B2GP-PLYP-D3(BJ)//ωB97X-D3(BJ) predicts that the gas-phase ion-pair formation e⁻ + BO(OH) → BO⁻ + OH⁺ + e⁻ (remark: not checked against measurements) has a thermochemical threshold energy at 0 K of 16.57 eV.
LAK + Boltzmann transport with a constant mean free path gives Lu3Cu3Ga8 (space group Immm) (r2SCAN structure, axes a < b < c) (remark: not checked against measurements) a transverse orbital magnetoresistance Δρ/ρ (averaged over three axes, with field times mean free path at 100 T nm) of 3.7 %, a transverse orbital magnetoresistance Δρ/ρ (averaged over three axes, with field times mean free path at 1000 T nm) of 71 %, a longitudinal orbital magnetoresistance Δρ/ρ (averaged over three axes, with field times mean free path at 100 T nm) of 1.5 % and a longitudinal orbital magnetoresistance Δρ/ρ (averaged over three axes, with field times mean free path at 1000 T nm) of 23 %.
PBEsol ΔSCF on r²SCAN+rVV10 geometries gives an O atom (in C2H4O2; bonded to C, and to Si of the surface) of reacted acetic acid (inserted into a surface Si-Si bond) on (NH₂ + H)/Si(100)-(2×1) (one pair per dimer, all NH₂ on one side of the row) (coverage 0.85 per nm²) (remark: other products may be lower) a core-level O 1s binding energy (from the vacuum level of the adsorbate-free surface, calibrated to one measured line) of 535.89 eV.
r²SCAN on HSE06 geometries predicts that the Fe_{Al} defect in corundum (Al₂O₃) (charge +1, spin 1, about C1 symmetry, nucleus: O with 3 Al at 1.88 to 2.02 Å and 1 Fe at 1.90 Å, 1.9 Å from the atom with the most spin) (remark: in a test radical the isotropic part was over 25% off the all-electron value) has an isotropic ¹⁷O hyperfine coupling a of -1.86 MHz and an axial ¹⁷O hyperfine coupling b (A∥ = a + 2b) of 2.77 MHz.
HSE06-D3(BJ)//r²SCAN+rVV10 gives the reaction Al* + 3 F* + 2 HNMe2(g) → Al vacancy + AlF(NMe2)2(g) + 2 HF(g) at a top Al atom (originally bonded to 4 F and 2 O) on amorphous-phase AlOF (in a rebuilt form of the surface, 1.39 nm² cell) (remark: r2SCAN+rVV10 missed its lab check on which materials etch; one site of one small amorphous model) an overall reaction energy per atom removed of 7.16 eV.
r²SCAN+rVV10 gives a C atom (bonded to O and Ru, and to 2 Mo of the surface) of intact adsorbed RuCpEt(CO)2 on adsorbate-free Mo(110) (coverage 0.89 per nm²) a bond length C-O of 1.26 Å, a bond length C-Ru of 2.14 Å, a shortest bond length C-Mo (to the surface) of 2.04 Å, a longest bond length C-Mo (to the surface) of 2.23 Å and a height above the adsorbate-free surface's top heavy atom of 1.7 Å.
rev-vdW-DF2 with HSE06 band edges gives Se on O's site in beta-Ga2O3 (space group C2/m) (on the 4i site with 3 Ga neighbours at a mean 1.91 Å, with the pure elements as reservoirs) (remark: not checked against measurements) a formation energy with Fermi level in mid gap of 4.50 eV and a most stable charge with Fermi level in mid gap of 0.00 e.
r²SCAN+rVV10 gives a Si atom (in C2H6Si; bonded to 2 C, and to 2 Al of the surface) of the adsorbed product of the step SiMe3* → SiMe2* + Me* (earlier: SiMe3(NMe2) dissociates at its bond to NMe2) on bare Al(111) (coverage 0.91 per nm²) (remark: the product may have lower forms) a bond length Si-C of 1.92 Å, a shortest bond length Si-Al (to the surface) of 2.50 Å, a longest bond length Si-Al (to the surface) of 2.63 Å and a height above the adsorbate-free surface's top heavy atom of 2.1 Å.
PBE0-D3(BJ)//ωB97X-D3(BJ) predicts that gaseous MoOBr3 (name: tribromooxomolybdenum) (remark: not checked against measurements) has a vertical ionization energy of 8.60 eV, an adiabatic ionization energy of 8.34 eV, a vertical electron affinity of 2.69 eV, an adiabatic electron affinity of 3.13 eV and an anion vertical detachment energy of 3.47 eV.
r²SCAN+rVV10 gives tetragonal (P42/nmc) HfO₂:Al with Al at a cation-site fraction of 12.5% and compensating V_O at an O-site fraction of 3.12% (clamped to the polar phase's (111) plane at +2% biaxial strain, in its own lowest orientation, one quasi-random Hf28Al4O62 cell) (remark: the tetragonal cell is distorted, and is tetragonal only on average) a mean Bader charge of Al of 2.58 e, a mean Bader charge of Hf of 2.73 e and a mean Bader charge of O of -1.40 e.
HSE06 + Boltzmann transport with a constant mean free path gives tetragonal ScSn₂ (space group I4₁/amd) (r2SCAN structure) (remark: the same calculation in r2SCAN missed its lab check; so anisotropic that a polycrystal's value can lie far from the mean) an ordinary weak-field Hall coefficient at 295 K (negative if electron-like) (field along a) of -2.29 ×10⁻¹⁰ m³/C, an ordinary weak-field Hall coefficient at 295 K (negative if electron-like) (field along c) of -0.995 ×10⁻¹⁰ m³/C and an ordinary weak-field Hall coefficient at 295 K (negative if electron-like) (averaged over directions) of -1.86 ×10⁻¹⁰ m³/C.
unimolecular rate theory on r²SCAN-D4//PBE0-D3(BJ) predicts that gaseous Al(Me-amd)(CH3)2 (10 Pa in 100 Pa of N2, Me-amd: N,N'-dimethylacetamidinate) (remark: the same calculation in ωB97M-V missed its lab check on main-group rates) has a log10 of an upper bound on the total one-step unimolecular decomposition rate in s⁻¹ (100 °C) of -19.0, a log10 of an upper bound on the total one-step unimolecular decomposition rate in s⁻¹ (200 °C) of -12.0, a log10 of an upper bound on the total one-step unimolecular decomposition rate in s⁻¹ (300 °C) of -7.4, a log10 of an upper bound on the total one-step unimolecular decomposition rate in s⁻¹ (400 °C) of -4.2 and a temperature at which an upper bound on the total one-step unimolecular decomposition rate reaches 0.01 s⁻¹ of 485 °C.
r²SCAN+rVV10 gives a single Ir adatom on suspended graphene with a six-atom vacancy formed by removing one hexagonal ring (remark: not checked against measurements; the atom falls into the opening, which then holds it; leaving the opening costs more) a barrier to pass through the sheet from where it lands of 0.00 eV.
r²SCAN+rVV10 predicts that an O atom (bonded to H and C) of intact adsorbed acetic acid on bare (0001)-oriented β-Si₃N₄ surface (coverage 0.67 per nm²) (remark: the surface is metastable, as it has a lower form; at best metastable, as a reacted form is lower) has a bond length O-H of 0.97 Å, a bond length O-C of 1.38 Å and a height above the adsorbate-free surface's top heavy atom of 1.5 Å.
DD-PBE0 on HSE06 geometries gives the Fe_{Ti} defect in rutile TiO₂ (space group P4₂/mnm) (charge +2, spin 2, about Cs symmetry, nucleus: Fe with 6 O at 1.76 to 1.91 Å, part of the defect and with the most spin) (remark: transition-metal guests' couplings missed their lab check; the orbital term is left out, and may be large) an isotropic ⁵⁷Fe hyperfine coupling a of -11.8 MHz and an axial ⁵⁷Fe hyperfine coupling b (A∥ = a + 2b) of -0.87 MHz.
RPBE on rescaled r²SCAN geometries predicts that the bound vacancy–nitrogen pair in cubic Pt (space group Fm3̄m) (N next to 4 Pt, including the vacancy's formation, N taken from NH3 with release of H2) (remark: not checked against measurements; run without spin, though r2SCAN would give the crystal moments; a site further from the vacancy may bind it more) has a solution energy (without zero-point energy) of 3.57 eV and a solution energy (with zero-point energy from r2SCAN) of 3.18 eV.
r²SCAN gives interstitial F at the coincidence interface of Si-terminated NiSi2(111) with Ti-terminated TiN(111) (most stable site, one solute atom per 0.88 nm², matched at 7:12 surface cells, rotated by 10.9°, TiN strained by -2.8% and -2.8%) (remark: an idealized interface, with no sites tried inside the TiN) a Voronoi volume of the F solute of 11.6 Å³.
r²SCAN+rVV10 predicts that the reaction ZrCl4 → ZrCl3* + Cl* at a full inhibitor layer of butanethiol (bound by BuSH → C4H9* + S* + ½ H2; 2.7 per nm²) on clean tungsten (110) surface (1.48 nm² cell) (remark: not checked against measurements; the inhibitors move aside, over an unknown barrier; the top may be a constrained point on the way into the layer) has a transition-state energy (relative to the separated reactants) of -0.13 eV.
LAK on r²SCAN geometries gives an In atom (bonded to 5 O; 2.56 Å from the defect) at an O vacancy (charge +2; the missing O was bonded to 3 In; nearest metals In at 2.2 Å, In at 2.3 Å, In at 2.6 Å, Ga at 3.3 Å and Zn at 3.7 Å) in low-density a-InGaZnO₄ (ρ = 4.75 g/cm³) (remark: such values missed their lab check, which had only other elements; a learned potential made the glass; includes a lasting rearrangement of the glass) a quadrupole coupling C_Q of ¹¹⁵In of 351 MHz.
rev-vdW-DF2 predicts that the reaction SiCl3F* → SiCl3* + F* on Si-terminated tetragonal WSi2(112) (remark: not checked against measurements) has a reaction energy (each species adsorbed separately) of -1.28 eV.
HSE06 gives the F_{O}-V_{Si} complex in α-quartz SiO₂ (space group P3₂21) (charge 0, spin 1/2, about C1 symmetry, nucleus: F with 1 Si at 1.58 Å, part of the defect, 3.15 Å from the atom with the most spin) (remark: in a test radical the isotropic part was over 25% off the all-electron value) a principal ¹⁹F hyperfine value (smallest in size) of 2.20 MHz, a principal ¹⁹F hyperfine value (middle in size) of -3.13 MHz, a principal ¹⁹F hyperfine value (largest in size) of -3.41 MHz and a core-polarization part of the isotropic ¹⁹F hyperfine coupling of 0.15 MHz.
r²SCAN gives off-center N on Pt's site in Pt2Al3 (space group P-3m1) a relaxation volume (180-site supercell) of -2.9 Å³, a distance from the defect atom to the nearest Al atom of 1.85 Å, a displacement of the N defect atom from the center of its site of 1.23 Å and a Bader charge of the N defect atom of -2.49 e.
harmonic transition-state theory on optB88-vdW//rev-vdW-DF2 gives the reaction CH3O* → HCHO* + H* on Ni/Si-terminated NiSi(010) (axes b < a < c) (remark: the same calculation in rev-vdW-DF2 missed its lab check on barriers) a log10 of the forward rate constant in s⁻¹ (200 °C) of -0.2, a log10 of the forward rate constant in s⁻¹ (300 °C) of 1.8, a log10 of the forward rate constant in s⁻¹ (400 °C) of 3.2 and a log10 of the backward rate constant in s⁻¹ (300 °C, per site at unit coverages) of -0.2.
PBE0-D3(BJ)//ωB97X-D3(BJ) predicts that the gas-phase DI process e⁻ + SiCl(OH)₂ → 2e⁻ + SiCl(OH)⁺ + OH (remark: not checked against measurements) has a thermochemical threshold energy at 0 K of 12.74 eV.
ωB97M-V//ωB97X-D3(BJ) predicts that the gas-phase dissociation CoCl2(NCMe)⁺ → CoCl2⁺ + MeCN (NCMe: acetonitrile) (remark: not checked against measurements) has a dissociation energy at 0 K of 2.64 eV.
r²SCAN gives the 12 O atoms (those within 4 Å of the defect) at an O vacancy holding one H (charge -1; as H on metal; the missing O was bonded to 1 In, 1 Ga and 1 Zn; nearest metals Ga at 1.9 Å, Zn at 1.9 Å, In at 2.2 Å, In at 3.5 Å and Ga at 3.5 Å) in a-In–Ga–Zn–O with cation ratio In:Ga:Zn = 2:1:2 (remark: not checked against measurements; a learned potential made the glass; it may ionize in a larger cell; metals trap two of the electrons, and in HSE06 such forms are almost never as stable as charge +1; without the cell's charged background, about 0.2 eV higher per unit of positive charge) a mean initial-state O 1s binding-energy shift (relative to the same atoms without the defect) of 0.04 eV.
HSE06 ΔSCF gives a Si atom (bonded to 2 O at 1.63 to 1.65 Å and 2 Si at 2.39 to 2.50 Å; 2.7 Å from the defect's centre; 0.5 Å into the Si from the interface) at interstitial H (charge -1; 0.7 Å into the Si from the interface) in a stack of Si4O5N2 on Si(001) (remark: atoms' shifts narrowly missed their lab check; one small model of the interface; the frozen core made Si's shifts 12% too large in test molecules) a core-level Si 2p binding-energy shift (relative to the same atom without the defect) of -0.76 eV.
RPBE//rev-vdW-DF2 gives the reaction Ru(Me-amd)2(CO)2* + O* → Ru(Me-amd)(CO)2* + CH3NC(CH3)(O)NCH3* on Ru(0001) (Me-amd: N,N'-dimethylacetamidinate) (remark: only an estimate, as no saddle converged) an activation barrier from the separately adsorbed reactants of 1.15 eV.
HSE06 predicts that Zr on C's site in 4H-SiC (space group P63mc) (on the 2a site with 4 Si neighbours at a mean 1.89 Å) has a zero phonon line (hole capture at charge +1) of 1.64 eV, a relaxation energy (hole capture at charge +1) of 0.35 eV, a mean phonon energy (hole capture at charge +1) of 62 meV, a classical barrier to nonradiative capture (hole capture at charge +1) of 1.18 eV, an emission peak if radiative (hole capture at charge +1) of 1.29 eV and an emission width at 300 K (hole capture at charge +1) of 0.38 eV.
ωB97M-V//r²SCAN+rVV10 predicts that CF₃COOH on F-terminated monoclinic HfO₂(1̄11), 18.3 F per nm² (coverage 0.76 per nm², intact) (remark: not checked against measurements; the surface is metastable, as it has a lower form; a bond of the surface opens) has an adsorption energy (negative if bound) of -1.21 eV.
PBEsol on HSE06 geometries predicts that Sb on Hf's site in HfZrO4 (space group Pc) (polar orthorhombic phase, Hf and Zr in alternate (001) planes, charge -2, spin 1/2, about C1 symmetry, nucleus: Hf with 7 O at 2.01 to 2.22 Å, 3.44 Å from the atom with the most spin) (remark: this charge is never the stable one; a lower, rearranged state exists) has a net spin on the atom (in its Voronoi cell) of 0.018 electrons.
scalar-relativistic ωB97M-V gives the Ne + V system (two neutral atoms in free space) (lowest electronic state found, head-on collision, by centre-of-mass energy) (remark: not checked against measurements) a distance of closest approach (at 1 eV) of 1.847 Å, a distance of closest approach (at 3 eV) of 1.599 Å, a distance of closest approach (at 10 eV) of 1.343 Å, a distance of closest approach (at 30 eV) of 1.102 Å, a distance of closest approach (at 100 eV) of 0.810 Å and a distance of closest approach (at 300 eV) of 0.587 Å.